r2SCAN+rVV10 predicts that a freestanding HfO2 membrane with (101) faces and 8 cation layers, derived from the polar oIII polymorph (Pca2_1) (polar axis c, in-plane lattice relaxed, with areas as cut, with 1 × (OH⁻ added on the positive face and H⁺ added on the negative face) per 36 Å² cell) (remark: not checked against measurements) has an average M–O_2c bond length on the positive polar face of 2.00 Å, a mean Bader partial charge on oxygen atoms bridging 2 cations at the face toward which the polarization points of -1.27 e, an average M–O_3c bond length on the positive polar face of 2.17 Å, a mean Bader partial charge on oxygen atoms bridging 3 cations at the face toward which the polarization points of -1.33 e, a mean length of the bonds from OH to its 2 coordinating metal ions at the positive polar termination of 2.18 Å and a mean atoms-in-molecules (AIM) charge of OH shared by 2 cations on the positively poled face of -0.69 e.